Calculated properties

* Pt4AuCu (space group P4/mmm, #123): PET-OMat-S (machine-learned potential) energy of formation -0.03 eV/atom
* Hf2Zr3Rh3 (space group Immm, #71): PET-MAD-S 1.6 (machine-learned potential) volume 18.7 Å³/atom